First-principles data

crystal & space group & method & computed largest spacing between adjacent energy levels near the Fermi level [eV] & computed electronic gap between occupied and empty levels [eV] \\
\hline
CdZn2Te3 & Cm & PBE0@PBE & 2.380 & 2.380 \\